Computed values

AgAuInAlS₂Se₂ (No. 5) by DFT-HSE06 -> highest Γ-point phonon frequency of the simulation cell 397.0 cm⁻¹